DFT results

CCSD(T)//ωB97X-D3(BJ) run on the gas-phase dissociation MoF4(NH2) → MoF4 + NH2 (remark: not checked against measurements; some of this molecule's thresholds have a large triples correction) finished: BDE(0 K) = 3.07 eV
B2GP-PLYP-D3(BJ)//ωB97X-D3(BJ) run on the gas-phase ion-pair formation e⁻ + SiF(NHMe) → Si(NHMe)⁺ + F⁻ + e⁻ (remark: not checked against measurements) finished: Eth (thermochemical, 0 K) = 9.49 eV
r²SCAN-D4//ωB97X-D3(BJ) run on the gas-phase dissociative electron attachment e⁻ + AsI → As⁻ + I (remark: not checked against measurements) finished: Eth (thermochemical, 0 K) = 1.40 eV
r²SCAN ΔSCF run on α-Al2O3, C-O pair (C_Al–O_i), charge +1, atom: C with 4 O at 1.38 to 1.42 Å, part of the defect (remark: such values missed their lab check) finished: initial-state component of the C 1s XPS chemical shift, referenced to carbon substituting for aluminum in the +1 charge state = 0.04 eV
scalar-relativistic r²SCAN run on Ag–La pair (neutral atoms, isolated), lowest-energy state found, with respect to the isolated atoms (remark: not checked against measurements) finished: interaction potential at an internuclear distance of 0.8 Å = 706.6 eV, interaction potential at an internuclear distance of 0.9 Å = 439.9 eV, interaction potential at an internuclear distance of 1 Å = 271.9 eV
HSE06 on r²SCAN geometries run on melt-quenched amorphous InGaZnO4 (quench rate 3 K/ps), O atom (of a hydroxyl; neighbours Ga at 1.91 Å (which has 5 O), In at 2.31 Å (3 O); H at 0.967 Å; 0.97 Å from the defect) at interstitial H (charge -1; as a hydroxyl; nearest metals Ga at 2.4 Å, In at 2.6 Å, Ga at 2.7 Å, Ga at 2.9 Å and Zn at 3.1 Å) (remark: such values missed their lab check; a learned potential made the glass; metals trap two of the electrons, and in HSE06 such forms are almost never as stable as charge +1; the sign means little, as η is near 1) finished: C_Q(¹⁷O) = -7.13 MHz, electric field gradient asymmetry parameter = 0.98
RPBE-D3//r²SCAN+rVV10 run on ZrCl4 adsorbed on bare GaAs(110), coverage 0.74 per nm², intact (remark: the same calculation in r2SCAN+rVV10 missed its lab check) finished: Ead (negative values indicate attraction to the surface) = -0.87 eV
rev-vdW-DF2 run on reaction SiOH* → OH* + Si* on Si-terminated hexagonal MoSi2(10-11) (remark: this method missed its lab check) finished: activation energy (Ea) relative to the adsorbed reactant state = 0.84 eV
harmonic transition-state theory on rev-vdW-DF2 run on C–H bond scission of adsorbed CH to C* and H* on Mo(321) (remark: this method missed its lab check on barriers) finished: log10 of the rate constant of the forward reaction in s⁻¹ at 200 °C = 6.0, log10 of the rate constant of the forward reaction in s⁻¹ at 300 °C = 7.2, log10 of the rate constant of the forward reaction in s⁻¹ at 400 °C = 8.1, log10 kb (s⁻¹ per site, unit coverages) at 300 °C = 5.2
B2GP-PLYP-D3(BJ)//ωB97X-D3(BJ) run on the gas-phase dissociative electron attachment e⁻ + C5F10O → (CF3)2CFC(O)CF2 + F⁻, parent molecule: perfluoro(3-methyl-2-butanone) (remark: not checked against measurements) finished: Eth (thermochemical, 0 K) = 1.41 eV
r²SCAN-D4//rev-vdW-DF2 run on solid Ti(C11H23N2)2Cl2 (C11H23N2 has SMILES CCCCC(=NC(C)C)[N-]C(C)C), molecular crystal, space group Pccn, 4 formula units per primitive cell (remark: the same calculation in rev-vdW-DF2 missed its lab check on differences between like compounds) finished: vibrationless sublimation energy Δ_subE at 0 K = 143.6 kJ/mol, sublimation enthalpy at 298 K from the static energy with a −2RT correction = 138.7 kJ/mol, dispersion component (D4) of the static energy of sublimation = 91.2 kJ/mol
r²SCAN+rVV10 run on F-containing amorphous SiO2 (restructured, HF uptake of 2.8 molecules nm⁻²), periodic surface cell, 1.45 nm² in area (remark: a rebuilt layer, which a real surface needn't reach; from a provisional projection; one patch of a glass that a learned potential made) finished: ⟨ICOHP⟩ of H–O bonds, added H bound to 1 O = -9.27 eV, mean BO(H–O) by ICOBI, added H bonded to 1 O = 0.77
r²SCAN molecular dynamics run on Si(100)-(2×1) surface with all dimers doubly occupied by Br (one per dimer atom), one impact of a neutral 5 eV H atom, incident along the normal, aimed at a point 0.1 Å from the highest Si atom, on a line that passes 0.77 Å from Br 2.1 Å above the top and 0.10 Å from Si at the top, slab at 0 K, depths below the host's highest atom, negative above it (remark: the total energy wasn't well conserved; one trajectory, not a mean) finished: total kinetic energy of the slab atoms after 13.3 fs = 0.16 eV, total kinetic energy of the slab atoms after 15.5 fs = 0.18 eV, total kinetic energy of the slab atoms after 16.2 fs = 0.22 eV, total kinetic energy of the slab atoms after 41.7 fs = 0.40 eV, total kinetic energy of the slab atoms after 74.4 fs = 0.82 eV, total kinetic energy of the slab atoms after 108.9 fs = 1.01 eV
transition-state theory on r²SCAN+rVV10 run on clean copper (111) surface, reaction Ru(tmm)(CO)3 → Ru(tmm)(CO)2* + CO* (Ru(tmm)(CO)3 = tricarbonyl(trimethylenemethane)ruthenium) at a full inhibitor layer of hexanethiol (bound by HexSH → C6H13S* + ½ H2; 6.1 per nm²), less one molecule per cell,, cell footprint 1.48 nm², gas pressure set to 10 Pa (remark: not checked against measurements; an unconfirmed saddle; the inhibitors move aside, over an unknown barrier; with estimated vibrations) finished: base-10 logarithm of the Arrhenius A factor for reaction from the adsorbed precursor state in s⁻¹ at 250 °C = 13.0, common logarithm of the forward reaction rate coefficient (per second, from the adsorbed state) at 250 °C = -10.6
rev-vdW-DF2 run on splitting of chemisorbed CHC into adsorbed C2 and a hydrogen adatom on Si-terminated C54-type TiSi2(111) (remark: not checked against measurements) finished: surface reaction energy ΔE, each adsorbate in its own cell = 0.40 eV
RPBE//r²SCAN+rVV10 run on fluorinated wurtzite ZnO(10-10), with 11.9 F per nm², reaction Zn* + F* + Hacac(g) → Zn(acac)* + HF(g) at a top Zn atom (originally bonded to 4 F and 1 O), 1.34 nm² cell (remark: not checked against measurements; the surface is metastable, as it has a lower form) finished: reaction energy of ligand uptake = 0.80 eV
ωB97M-V//ωB97X-D3(BJ) run on the gas-phase dissociative electron attachment e⁻ + EtCHO → CH3CHCHO⁻ + H, parent molecule: propanal (remark: not checked against measurements) finished: Eth (thermochemical, 0 K) = 2.25 eV
HISS + transition-state theory with a kT/h prefactor run on a Si dangling bond (backed by two O and one Si) near the interface of SiO2 on Si(001) (model 2), 0.9 Å into the amorphous SiO2 from interface 1, total charge 0, reaction: Si-H + HF → Si-F + H2 (remark: one path at one site in one model; not checked against measurements) finished: decadic logarithm of the ZPVE-corrected rate constant of the reverse reaction in s⁻¹ at 125 °C = -23.4, decadic logarithm of the ZPVE-corrected rate constant of the reverse reaction in s⁻¹ at 400 °C = -8.3
HSE06 ΔSCF on r²SCAN+rVV10 geometries run on hydroxyl-covered monoclinic HfO2(-111) with OH densities of 2.3 nm⁻² (terminal) and 2.3 nm⁻² (bridging), surface Hf atom (bonded to 6 O, and to N of the adsorbate; 1.5 Å below the adsorbate-free surface's top heavy atom) beside intact adsorbed ZrCp(NMe2)3, adsorption density 0.76 nm⁻² (remark: its lab check passed, but had no case like this; less sure for a transition metal in a compound) finished: Hf 4f7/2 chemical shift referenced to the substrate's own Hf 4f7/2 line = 0.12 eV
HSE06 on r²SCAN+rVV10 geometries run on a vacancy of O at the 180° domain wall on (010) in polar orthorhombic (Pca21) ZrO2, with the tetragonal pattern reversed and the polar layers in register, which is locally Pbca, charge 0, defect at (0.25, 0.75, 0.25) of the non-polar parent's cell, 3-fold O site, one defect per 54 Å² of wall, wall moving with oxygen crossing the cation plane (remark: not checked against measurements) finished: domain-wall step barrier through the defect, easier direction = 0.675 eV, energy barrier for the DW to step through the point defect, hard direction of motion = 0.726 eV, ΔE_barrier for the DW to pass the defect, overall, easier direction = 0.805 eV, highest overall energy barrier for domain-wall motion past the defect in the harder direction = 0.818 eV, domain-wall motion barrier without the defect, for the same wall area = 0.768 eV
ωB97M(2)//PBE0-D3(BJ) run on the gas-phase reaction Sb(NEtMe)3 → Sb(NHMe)(NEtMe)2 + C2H4 (remark: not checked against measurements) finished: enthalpy of reaction at 298 K = 82.2 kJ/mol
r²SCAN+rVV10 run on tetragonal (P42/nmc) HfO2 with Si on 12.5% of the cation sites, with the dopants filling adjacent cation planes in turn, normal to the polar phase's c axis, stress-free, Hf28Si4O64 cell (remark: the tetragonal cell is distorted, and is tetragonal only on average) finished: density ρ = 9.791 g/cm^3, effective frequency of the polar lattice vibrations = 263 1/cm
scalar-relativistic CCSD(T) run on S–Mo pair (neutral atoms, isolated), lowest-energy state found, classical scattering from the repulsive branch, as a function of c.m. collision energy (remark: not checked against measurements; less sure, as one determinant describes the pair poorly) finished: transport cross section at 100 eV = 3.84 Å², transport cross section at 300 eV = 2.37 Å², transport cross section at 1000 eV = 1.18 Å², transport cross section at 3000 eV = 0.569 Å²
ωB97M-V/SMD//B3LYP-D4 with 12 explicit outer waters plus a DLPNO-CCSD(T) correction found without them run on formation of [TeO(C2H4NO2)(OH)4]⁻ and H2O from [TeO(OH)5]⁻ and C2H5NO2 in aqueous media, ligand, in any protonation state: glycinate (remark: not checked against measurements, and ωB97M-V/SMD's mean absolute error on binding constants is 1.8 log units) finished: log10 equilibrium constant (25 °C) = -5.3